When the reaction CHC(O)CCHCHC* → CCHCHCCO* + CH* on Rh(211) is calculated with rev-vdW-DF2 (remark: not checked against measurements), the ΔE of reaction with adsorbates at infinite separation is -0.19 eV.

When an adlayer of atomic C on Si-terminated IrSi(011) (axes b < a < c) (1.57 nm² cell) is calculated with optB88-vdW//rev-vdW-DF2 (remark: not checked against measurements; the surface itself rearranges), the adsorbate formation energy averaged over the layer, 5.1 nm⁻², with chemical potentials set by CH4(g) and H2(g) is 2.89 eV.

We ran CCSD(T)//ωB97X-D3(BJ) on e + TiFCl → Cl + TiF+ + 2e (dissociative ionization, gas phase) (remark: not checked against measurements) and found that its reaction threshold energy from thermochemistry at 0 K is 12.00 eV.

We ran B2GP-PLYP-D3(BJ)//ωB97X-D3(BJ) on the BFCl⁻ + H dissociation channel of electron attachment to an isolated BHFCl molecule (remark: not checked against measurements) and found that its reaction threshold energy from thermochemistry at 0 K is 3.20 eV.

When an isolated pair of neutral Cr and Pt atoms (lowest electronic state found, the interaction energy over the bare nuclei's repulsion) is calculated with scalar-relativistic r2SCAN (remark: not checked against measurements; lacks spin-orbit coupling, which matters here), the Coulomb screening function at an internuclear distance of 1 Å is 0.00535, the Coulomb screening function at an internuclear distance of 1.1 Å is 0.00357, the Coulomb screening function at an internuclear distance of 1.2 Å is 0.00236, the Coulomb screening function at an internuclear distance of 1.3 Å is 0.00153, the Coulomb screening function at an internuclear distance of 1.4 Å is 0.000968 and the Coulomb screening function at an internuclear distance of 1.5 Å is 0.000564.

We ran ωB97M-V//ωB97X-D3(BJ) on the gas-phase dissociative electron attachment e⁻ + IrCp(CO)(N2) → Ir(CO)(N2)⁻ + Cp (remark: not checked against measurements; far from the other functionals) and found that its reaction threshold energy from thermochemistry at 0 K is 2.31 eV.

We ran PBE0-D3(BJ)/SMD//B3LYP-D4 with no outer waters on the aqueous equilibrium [Ge(OH)6]²⁻ + H3PO4 ⇌ [Ge(HPO4)(OH)4]²⁻ + 2 H2O (ligand, in any protonation state: phosphate) (remark: not checked against measurements, and ωB97M-V/SMD's mean absolute error on binding constants is 8.1 log units) and found that its log_10 K (25 °C) is 24.6.

When an O atom (neighbours In at 2.11 Å (which has 5 O), In at 2.14 Å (6 O), In at 2.18 Å (5 O); 2.56 Å from the defect) at an O vacancy (charge +2; the missing O was bonded to 1 In, 2 Ga and 1 Zn; nearest metals In at 2.2 Å, Ga at 2.2 Å, Ga at 2.4 Å, Zn at 3.1 Å and Ga at 3.2 Å) in amorphous multicomponent oxide with In, Ga and Zn cations in a mole ratio of 4:2:3 is calculated with r2SCAN with half a core hole (remark: such values missed their lab check; a learned potential made the glass; the structure isn't a minimum in HSE06), the defect-induced shift of the same atom's O K-edge onset is -0.17 eV and the centre-of-gravity shift of the O K-edge absorption spectrum with respect to the same atom in the defect-free cell is -0.19 eV.

When aqueous [Pd(CH3N5)(OH)(H2O)2]⁺ (square planar, singlet, ligand bound by 1 ring N, protonated at ring N; ligand, in any protonation state: 5-aminotetrazolate) is calculated with ωB97M-V/SMD//B3LYP-D4 with no outer waters, the Pd–N(ring) WBI is 0.43, the Wiberg index for the palladium–hydroxide bond is 0.53, the lowest Wiberg index between palladium and an aqua ligand is 0.24 and the maximum Pd–OH₂ Wiberg bond index is 0.25.

We ran harmonic transition-state theory on RPBE//rev-vdW-DF2 on *CH2CH → *C2H2 + *H over Ru(0001) and found that its log10 of the rate constant of the forward reaction in s⁻¹ at 200 °C is 9.3, its log10 of the rate constant of the forward reaction in s⁻¹ at 300 °C is 10.0, its log10 of the rate constant of the forward reaction in s⁻¹ at 400 °C is 10.5 and its log10 kb (s⁻¹ per site, unit coverages) at 300 °C is 5.2.

We ran RPBE//rev-vdW-DF2 on the reaction Mo((CH3)3CN)* → Mo(CH3C(CH2)(CH3)N)* + H* on Mo/Si-terminated tetragonal MoSi2(110) (remark: the barrier may be too low, as DFT didn't follow the whole path) and found that its forward activation barrier from the adsorbed reactant is 1.32 eV.

We ran PBEsol ΔSCF on r2SCAN geometries on F on O's site next to a vacancy of O in bixbyite In2O3 [Ia-3] (charge +1, atom: F with 4 In at 2.21 to 2.52 Å and 5 O at 2.72 to 2.84 Å, part of the defect) (remark: such values missed their lab check, which had only other elements) and found that its ΔEB(F 1s) relative to F_O (q = +1) is -0.21 eV.

We ran ωB97X-D3(BJ) on gaseous WO2(NEtMe)2⁺ (doublet, cation of: bis(ethylmethylamido)dioxotungsten) and found that its centre-to-ligand W–O distance is 1.699 Å, its shortest W–N bond length (central atom to ligand) is 1.919 Å, its longest W(center)–N(ligand) distance is 2.090 Å, its angle N-W-N is 107 deg, its smallest angle between W–N and W–O bonds at the same W atom is 104 deg and its widest N–W–O angle is 114 deg.

When the reaction MoO2Cl2 → MoO2Cl* + Cl* at a full inhibitor layer of (dimethylamino)trimethylsilane (bound by SiMe3(NMe2) → SiC5H14N* + ½ H2; 2.0 per nm²) on bare W(110) (1.48 nm² cell) is calculated with r2SCAN+rVV10, the reacting Mo-Cl distance at the transition state is 3.19 Å, the reacting Mo-W distance at the transition state is 2.99 Å and the reacting Cl-W distance at the transition state is 2.45 Å.

When Mn at the Σ9 (221)[1-10] symmetric tilt grain boundary in fcc Cu (substituting for Cu, 2.61 solute atoms per nm²) is calculated with r2SCAN, the min. Mn-Cu interatomic distance, d_min is 2.41 Å, the net Bader charge of the Mn solute atom is 0.77 e, the solute-induced expansion normal to the boundary (relative to the clean boundary) is 0.04 Å and the moment on the Mn solute atom is 4.04 μB.

We ran r2SCAN on a Zn atom (with a share of the trapped electrons; neighbours O at 1.99, 2.02, 2.04 and 2.19 Å; nearest metal In at 2.73 Å; 2.15 Å from the defect) at an O vacancy (charge 0; the missing O was bonded to 2 In, 1 Ga and 1 Zn; nearest metals In at 2.1 Å, Zn at 2.2 Å, In at 2.3 Å, Ga at 2.4 Å and Zn at 3.3 Å) in InGaZnO4 with an amorphous structure (remark: not checked against measurements; a learned potential made the glass; with the core hole its sign may differ) and found that its initial-state zinc 1s core-electron binding energy minus its mean value in the film without defects is 0.37 eV and its Zn 1s BE shift (initial state only, same atom, defective minus pristine) is 0.86 eV.

When NbO(OH)3(H2O)2 + C2H5NO2 = NbO(C2H4NO2)(OH)2(H2O) + 2 H2O (aqueous) (ligand, in any protonation state: glycinate) is calculated with ωB97M-V/C-PCM//B3LYP-D4 with no outer waters (remark: not checked against measurements, and ωB97M-V/SMD's mean absolute error on binding constants is 8.1 log units), the log_10 K (25 °C) is 10.1.

We ran r2SCAN+rVV10 on the reaction RuCpEt(CO)2 → Ru(C5H5)(CO)2* + Et* (RuCpEt(CO)2 = dicarbonyl(cyclopentadienyl)(ethyl)ruthenium) on bare C54-TiSi2(001) (1.57 nm² cell) (remark: the slab has a lower form) and found that its Bader charge of the reacting Ti atom at the transition state is 1.41 e, its Bader charge of the reacting Ru atom at the transition state is 0.19 e and its Bader charge of the reacting C atom at the transition state is -0.39 e.

When layer of C adatoms on the (110) surface of RhAl with mixed Al-Rh termination (slab cell with a surface area of 1.01 nm²) is calculated with RPBE//rev-vdW-DF2 (remark: not checked against measurements; the surface itself rearranges; at best metastable in rev-vdW-DF2; lies above a mixture of thinner and denser layers in rev-vdW-DF2), the adsorbate formation energy averaged over the layer, 8.9 nm⁻², with chemical potentials set by CH4(g) and H2(g) is 3.76 eV.

We ran HSE06 on r2SCAN geometries on an In atom (bonded to 6 O; 3.85 Å from the defect) at interstitial H (charge +1; as a hydroxyl; nearest metals Zn at 2.4 Å, Zn at 2.4 Å, Zn at 2.4 Å, In at 2.5 Å and In at 2.7 Å) in amorphous InZnO_x (In/Zn = 1/3) (remark: such values missed their lab check, which had only other elements; a learned potential made the glass) and found that its ¹¹⁵In quadrupole coupling C_Q (eQV_zz/h) is -149 MHz.

We ran r2SCAN+rVV10 on a surface Si atom (bonded to 4 Si; 1.9 Å below the surface's top heavy atom; one of 12 alike) of hydrogen-terminated silicon (110) with one hydrogen atom on each outermost silicon atom and found that its bonded Si–Si distance is 2.35 Å.

We ran transition-state theory on r2SCAN+rVV10 on the reaction O-H* + Hf(NMe2)4 → O-Hf(NMe2)3* + HNMe2 (Hf(NMe2)4 = tetrakis(dimethylamido)hafnium) at a full inhibitor layer of acetic acid (bound by AcOH + OH* → C2H3O2* + H2O; 4.1 per nm²), less one molecule per cell, on amorphous MoO3 with 4.1 OH/nm² (model of the native oxide on Mo) (surface cell area 1.46 nm², p = 10 Pa) (remark: not checked against measurements; a structure isn't fully relaxed; from a constrained structure, not a true saddle; its electronic state is in doubt; one patch of a glass that a learned potential made; the reference layer relaxed to a lower form; the true top may be higher; with estimated vibrations) and found that its log10 of the site-normalized net reaction rate in s⁻¹ at 150 °C, with competing channels neglected is 4.1, its log10 of the site-normalized net reaction rate in s⁻¹ at 250 °C, with competing channels neglected is 4.1 and its log10 of the site-normalized net reaction rate in s⁻¹ at 350 °C, with competing channels neglected is 4.0.

When a pair of neutral Ne and I atoms in vacuum (b = 0 trajectory on the lowest electronic state found, as a function of relative translational energy) is calculated with scalar-relativistic PBE0 (remark: not checked against measurements), the classical turning point at 1 eV is 2.215 Å, the classical turning point at 3 eV is 1.902 Å, the classical turning point at 10 eV is 1.550 Å, the classical turning point at 30 eV is 1.253 Å, the classical turning point at 100 eV is 0.980 Å and the classical turning point at 300 eV is 0.745 Å.

When Ni3Sn-type La3Al [P63/mmc, #194] (r²SCAN geometry) is calculated with LAK + Boltzmann transport with a constant mean free path (remark: the same calculation in r2SCAN missed its lab check; a component's sign depends on the scattering that is assumed), the ordinary Hall coefficient for B ∥ a and ωcτ ≪ 1 at 295 K (RH < 0 for electrons) is -0.294 ×10⁻¹⁰ m³/C, the ordinary weak-field Hall coefficient at 295 K with the field along the c axis (negative for electron-like carriers) is -2.06 ×10⁻¹⁰ m³/C and the ordinary Hall effect (OHE) coefficient averaged over orientations at 295 K (weak field, negative for electrons) is -0.881 ×10⁻¹⁰ m³/C.